Calculated properties

compound & space group & functional & result \\
\hline
SrCa2Si3O9 & P-1 & r²SCAN & nearest neighbours (Si–O) 1.59 Å; nearest neighbours (Ca–O) 2.31 Å; nearest neighbours (Sr–O) 2.42 Å \\
LiCuUS$_3$ & Cmcm & r²SCAN & nearest neighbours (Cu–S) 2.27 Å; nearest neighbours (U–S) 2.71 Å; nearest neighbours (Li–S) 2.84 Å \\
MgAu$_2$Bi & P4/mmm & r²SCAN & nearest neighbours (Mg–Au) 2.82 Å; nearest neighbours (Au–Bi) 3.21 Å \\
KNa$_2$VBr$_6$ & R3 & r2SCAN+U+rVV10 & nearest neighbours (V–Br) 2.57 Å; nearest neighbours (Na–Br) 2.85 Å; nearest neighbours (K–Br) 3.11 Å \\
MgPtIn4 & Cmcm & r²SCAN & nearest neighbours (Mg–Pt) 2.77 Å; nearest neighbours (Pt–In) 2.80 Å; nearest neighbours (In–In) 2.88 Å \\
alpha-YbAlB$_4$ & - & r²SCAN & nearest neighbours (B–B) 1.73 Å; nearest neighbours (Al–B) 2.25 Å; nearest neighbours (Yb–B) 2.60 Å \\
Ca$_2$La$_3$Pd$_4$ & P2$_1$/c & r²SCAN & nearest neighbours (Pd–Pd) 2.82 Å; nearest neighbours (La–Pd) 2.94 Å; nearest neighbours (Ca–Pd) 3.16 Å \\
Hf$_3$Zr$_3$MnTe$_2$ & P$\bar{6}$2m & r²SCAN & nearest neighbours (Zr–Mn) 2.63 Å; nearest neighbours (Hf–Te) 2.99 Å \\
TiTa$_2$B$_4$ & Immm & r²SCAN & nearest neighbours (B–B) 1.74 Å; nearest neighbours (Ta–B) 2.36 Å; nearest neighbours (Ti–B) 2.41 Å \\
Sc$_2$RuBi & P4/mmm & r²SCAN & nearest neighbours (Sc–Ru) 2.77 Å; nearest neighbours (Bi–Bi) 3.27 Å \\
Cs$_2$SiIBr$_5$ & I4mm & r2SCAN+rVV10 & nearest neighbours (Si–Br) 2.41 Å; nearest neighbours (Si–I) 2.68 Å; nearest neighbours (Cs–Br) 3.78 Å \\
CsPm$_3$F$_{10}$ & Fm$\bar{3}$m & r²SCAN & nearest neighbours (Pm–F) 2.30 Å; nearest neighbours (Cs–F) 2.94 Å \\
PbTe & P63/mmc & r2SCAN+rVV10 & nearest neighbours (Pb–Te) 3.26 Å \\
BiAlS3 & P21/c & r2SCAN+rVV10 & nearest neighbours (Al–S) 2.30 Å; nearest neighbours (Bi–S) 2.58 Å \\
Au$_3$(AsF$_6$)$_2$F$_6$ & P2$_1$/c & r2SCAN+rVV10 & nearest neighbours (As–F) 1.70 Å; nearest neighbours (Au–F) 1.88 Å \\
Fe$_4$CoSi & P4/mmm & r²SCAN & nearest neighbours (Fe–Si) 2.41 Å; nearest neighbours (Fe–Fe) 2.45 Å; nearest neighbours (Fe–Co) 2.46 Å \\